DFT results

crystal & space group & case & theory & remark & result \\
\hline
LiSiNO & Pmmn & - & r²SCAN & doubtful & hole mass (harmonic mean over directions) 0.701 m_e \\
tetragonal Pt$_3$HgIn$_2$ & P4/mmm & +3% biaxial strain in the (001) plane & PET-OMAD-S (machine-learned potential) & - & volume 17.3 Å³ per atom \\
cubic PrLi$_2$In & Fm-3m & - & r²SCAN & - & magnetic moment 0.56 μB per atom \\
Cd3ZnS2Te2 & R3m & - & PBEsol & - & lowest optical phonon at the zone centre (negative if imaginary) 23.68 cm⁻¹ \\
monoclinic Zr$_3$W$_3$C$_5$ & Cm & - & rev-vdW-DF2 & - & volume 12.5 Å³ per atom \\
Co3Cu3Sb2 & Amm2 & - & PBEsol & - & calculated band gap 0.00 eV \\
trigonal Sr$_3$HfTiMnO$_9$ & P3m1 & - & PBEsol+DMFT & - & largest lasting moment of a d shell in the paramagnet 2.940 μB; largest instantaneous moment of a d shell 3.144 μB \\
triclinic As$_3$SeS$_2$Cl$_3$ & P1 & P1 order with 53% unlike pairs & rVV10 & - & volume 24.9 Å³ per atom \\
Cd₅SSeTe₃ & #160 & - & r²SCAN & - & density 5.500 g/cm³; mean distance to the nearest neighbour 2.697 Å; lattice constant a 4.483 Å; lattice constant c 54.96 Å; mean distance from the Cd site to its 4 nearest neighbours 2.750 Å \\
tetragonal Sr$_4$In$_2$C & I4$_1$/amd & - & MS-PBEl & doubtful: it includes the strain energy of another functional's geometry & formation energy -0.03 eV per atom \\
orthorhombic Ti$_4$MoGeSi$_2$ & Imm2 & +1.2% biaxial strain in the (001) plane & r²SCAN & - & lattice constant a 3.724 Å; lattice constant b 4.312 Å; lattice constant c 15.16 Å; density 5.677 g/cm³; mean distance to the nearest neighbour 2.648 Å; shortest distance from Si to its first shell of neighbours 2.646 Å \\
trigonal Cs$_2$AgCoCl$_6$ & P-3m1 & on the lattice of Rb2AgCoCl6 & PBEsol & - & bulk modulus 14 GPa \\
monoclinic Pb$_3$S$_2$Br$_2$ & C2/m & - & MACE-MPA-0 (machine-learned potential) & without LO-TO splitting & highest zone-center phonon 209 cm⁻¹ \\
rhombohedral Ba$_2$TlNbO$_6$ & R-3 & - & r²SCAN & - & electron effective mass 0.35 electron masses \\
V4W & R-3m & at 1.5 GPa & r²SCAN & - & change in volume -0.686 % \\
trigonal ScInSe$_2$O$_8$ & P-3m1 & - & HSE06 & doubtful: it includes the strain energy of another functional's geometry & formation energy -1.35 eV per atom \\
triclinic TaVO$_5$ & P-1 & - & MVS & - & calculated smallest direct gap 2.152 eV \\
tetragonal Au$_3$Pd & I4/mmm & on the lattice of Au3Cu & r2SCAN+SOC & - & density of states within about 0.2 eV of the Fermi level 0.299 states/eV per atom \\
cubic Ga$_4$As$_3$N & Pm-3m & - & BEEF-vdW & - & volume 17.9 Å³ per atom \\
orthorhombic TaWMoCo$_5$ & Amm2 & - & PBEsol & - & density 12.88 g/cm³; mean distance to the nearest neighbour 2.494 Å; lattice constant a 4.185 Å; lattice constant b 5.190 Å; lattice constant c 8.972 Å; mean distance from the Ta site to its 12 nearest neighbours 2.605 Å \\
tetragonal Pd$_8$SeS & P-4 & +1.6% uniaxial strain along [100], other dimensions held & BEEF-vdW & - & density of states within about 0.2 eV of the Fermi level 0.521 states/eV per atom \\
monoclinic RuWO$_5$ & C2/c & on the lattice of TaWO5 & PBEsol & - & density of states within about 0.4 eV of the Fermi level 0.547 states/eV per atom \\
As4S3 & R-3m & - & HSE12 & - & calculated smallest direct gap 0.471 eV \\
MgRbCsI₄ & Cmcm & - & PET-MAD-S 1.6 (machine-learned potential) & - & volume 45.4 Å³ per atom \\